Task: estimate the rev-vdW-DF2 result for Ti2TaMoSe8 (Pmm2, no. 25).
Answer: lattice constant a 3.426 Å, lattice constant b 12.71 Å and lattice constant c 5.943 Å

Q: What does LDA give for the (100) surface of epsilon-Ti2N (P42/mnm) (12.4 Å film)?
A: The density of states within about 0.2 eV of the Fermi level is 0.905 states/eV per atom.

Q: What does r2SCAN+rVV10 give for MgZnSe2 (10-10) (R-3m, no. 166) (film 5.5 angstroms in thickness)?
A: The ionization energy is 5.25 eV.

Task: estimate the SCAN result for neutral O at an interstitial site (O_i) in ScGaN2 (R-3m, no. 166) (28-atom cell, μ_i = μ_i(pure element)) (remark: doubtful: it includes the strain energy of another functional's geometry).
Answer: formation energy 0.34 eV